DFT results

MACE-MPA-0 (machine-learned potential) predicts that monoclinic Pb2Sn2SeSTe2 (Pm, No. 6) (m/n superlattice, m = 1, n = 1) has a bulk modulus of 29 GPa.
PET-OMAD-S (machine-learned potential) gives hexagonal NbSiC2 (P6_3mc, No. 186) a bulk modulus of 192 GPa.